Calculated properties

| formula | functional | remark | result |
|---|---|---|---|
| amorphous As0.3Te0.25Se0.45 | r2SCAN+rVV10 | a learned potential made the glass; this method failed its lab check; its conductivities tend to be low | 100 K thermal conductivity by the Allen-Feldman (AF) method 0.126 W/m-K; 150 K thermal conductivity by the Allen-Feldman (AF) method 0.132 W/m-K; 200 K thermal conductivity by the Allen-Feldman (AF) method 0.134 W/m-K; 250 K thermal conductivity by the Allen-Feldman (AF) method 0.136 W/m-K; 400 K thermal conductivity by the Allen-Feldman (AF) method 0.137 W/m-K; 500 K thermal conductivity by the Allen-Feldman (AF) method 0.137 W/m-K |
| amorphous Al0.37Ta0.35Hf0.28O1.99 | r2SCAN+rVV10 | a learned potential made the glass; this method failed its lab check; its conductivities tend to be low | 100 K thermal conductivity by the Allen-Feldman (AF) method 0.364 W/m-K; 150 K thermal conductivity by the Allen-Feldman (AF) method 0.513 W/m-K; 200 K thermal conductivity by the Allen-Feldman (AF) method 0.627 W/m-K; 250 K thermal conductivity by the Allen-Feldman (AF) method 0.713 W/m-K; 400 K thermal conductivity by the Allen-Feldman (AF) method 0.862 W/m-K; 500 K thermal conductivity by the Allen-Feldman (AF) method 0.911 W/m-K |
| amorphous Ge0.5Si0.5O2 | r2SCAN+rVV10 | a learned potential made the glass; this method failed its lab check; its conductivities tend to be low | 100 K thermal conductivity by the Allen-Feldman (AF) method 0.399 W/m-K; 150 K thermal conductivity by the Allen-Feldman (AF) method 0.511 W/m-K; 200 K thermal conductivity by the Allen-Feldman (AF) method 0.580 W/m-K; 250 K thermal conductivity by the Allen-Feldman (AF) method 0.627 W/m-K; 400 K thermal conductivity by the Allen-Feldman (AF) method 0.710 W/m-K; 500 K thermal conductivity by the Allen-Feldman (AF) method 0.740 W/m-K |
| amorphous Sn0.06Ge0.28Te0.45Se0.21 | r2SCAN+rVV10 | a learned potential made the glass; this method failed its lab check; its conductivities tend to be low | 600 K thermal conductivity by the Allen-Feldman (AF) method 0.140 W/m-K |
| amorphous Ta0.51Si0.35Hf0.14O2.255 | r2SCAN+rVV10 | a learned potential made the glass; the cells have voids; this method failed its lab check; its conductivities tend to be low | 600 K thermal conductivity by the Allen-Feldman (AF) method 0.716 W/m-K |
| amorphous aluminum silicon oxynitride (Si/(Al+Si) = 0.3, N/(N+O) = 0.39) | r2SCAN+rVV10 | a learned potential made the glass; this method failed its lab check; its conductivities tend to be low | 100 K thermal conductivity by the Allen-Feldman (AF) method 0.528 W/m-K; 150 K thermal conductivity by the Allen-Feldman (AF) method 0.847 W/m-K; 200 K thermal conductivity by the Allen-Feldman (AF) method 1.09 W/m-K; 250 K thermal conductivity by the Allen-Feldman (AF) method 1.27 W/m-K; 400 K thermal conductivity by the Allen-Feldman (AF) method 1.58 W/m-K; 500 K thermal conductivity by the Allen-Feldman (AF) method 1.69 W/m-K |
| amorphous Zn0.6Sn0.32Al0.08O1.36 | r2SCAN+rVV10 | a learned potential made the glass; this method failed its lab check; its conductivities tend to be low | 100 K thermal conductivity by the Allen-Feldman (AF) method 0.451 W/m-K; 150 K thermal conductivity by the Allen-Feldman (AF) method 0.589 W/m-K; 200 K thermal conductivity by the Allen-Feldman (AF) method 0.683 W/m-K; 250 K thermal conductivity by the Allen-Feldman (AF) method 0.747 W/m-K; 400 K thermal conductivity by the Allen-Feldman (AF) method 0.845 W/m-K; 500 K thermal conductivity by the Allen-Feldman (AF) method 0.874 W/m-K |
| amorphous La oxynitride with 13% N | r2SCAN+rVV10 | a learned potential made the glass; this method failed its lab check; its conductivities tend to be low | 600 K thermal conductivity by the Allen-Feldman (AF) method 0.765 W/m-K |
| amorphous Zn0.46In0.35Ga0.19O1.27 | r2SCAN+rVV10 | a learned potential made the glass; this method failed its lab check; its conductivities tend to be low | 600 K thermal conductivity by the Allen-Feldman (AF) method 0.859 W/m-K |
| amorphous Si0.58Ca0.16Ti0.15B0.11O1.785 | r2SCAN+rVV10 | a learned potential made the glass; the cells have voids; this method failed its lab check; its conductivities tend to be low | 100 K thermal conductivity by the Allen-Feldman (AF) method 0.431 W/m-K; 150 K thermal conductivity by the Allen-Feldman (AF) method 0.581 W/m-K; 200 K thermal conductivity by the Allen-Feldman (AF) method 0.681 W/m-K; 250 K thermal conductivity by the Allen-Feldman (AF) method 0.752 W/m-K; 400 K thermal conductivity by the Allen-Feldman (AF) method 0.878 W/m-K; 500 K thermal conductivity by the Allen-Feldman (AF) method 0.923 W/m-K |
| amorphous Zn0.67Ge0.25Ga0.08O1.29 | r2SCAN+rVV10 | a learned potential made the glass; this method failed its lab check; its conductivities tend to be low | 100 K thermal conductivity by the Allen-Feldman (AF) method 0.437 W/m-K; 150 K thermal conductivity by the Allen-Feldman (AF) method 0.551 W/m-K; 200 K thermal conductivity by the Allen-Feldman (AF) method 0.622 W/m-K; 250 K thermal conductivity by the Allen-Feldman (AF) method 0.670 W/m-K; 400 K thermal conductivity by the Allen-Feldman (AF) method 0.743 W/m-K; 500 K thermal conductivity by the Allen-Feldman (AF) method 0.766 W/m-K |
| amorphous Si0.47Te0.27Se0.26 | r2SCAN+rVV10 | a learned potential made the glass; this method failed its lab check; its conductivities tend to be low | 100 K thermal conductivity by the Allen-Feldman (AF) method 0.127 W/m-K; 150 K thermal conductivity by the Allen-Feldman (AF) method 0.140 W/m-K; 200 K thermal conductivity by the Allen-Feldman (AF) method 0.148 W/m-K; 250 K thermal conductivity by the Allen-Feldman (AF) method 0.152 W/m-K; 400 K thermal conductivity by the Allen-Feldman (AF) method 0.158 W/m-K; 500 K thermal conductivity by the Allen-Feldman (AF) method 0.159 W/m-K |
| amorphous Si0.58C0.19O0.07H0.16 (2.457 g/cm3) | r2SCAN+rVV10 | a learned potential made the glass; this method failed its lab check; its conductivities tend to be low | 600 K thermal conductivity by the Allen-Feldman (AF) method 0.828 W/m-K |
| amorphous Al42Si36Hf22 oxynitride with 21% N | r2SCAN+rVV10 | a learned potential made the glass; this method failed its lab check; its conductivities tend to be low | 600 K thermal conductivity by the Allen-Feldman (AF) method 1.12 W/m-K |
| amorphous Al0.84Nb0.16O1.66 | r2SCAN+rVV10 | a learned potential made the glass; this method failed its lab check; its conductivities tend to be low | 100 K thermal conductivity by the Allen-Feldman (AF) method 0.507 W/m-K; 150 K thermal conductivity by the Allen-Feldman (AF) method 0.804 W/m-K; 200 K thermal conductivity by the Allen-Feldman (AF) method 1.04 W/m-K; 250 K thermal conductivity by the Allen-Feldman (AF) method 1.21 W/m-K; 400 K thermal conductivity by the Allen-Feldman (AF) method 1.50 W/m-K; 500 K thermal conductivity by the Allen-Feldman (AF) method 1.60 W/m-K |
| amorphous Sb0.08Se0.92 | r2SCAN+rVV10 | a learned potential made the glass; this method failed its lab check; its conductivities tend to be low | 600 K thermal conductivity by the Allen-Feldman (AF) method 0.131 W/m-K |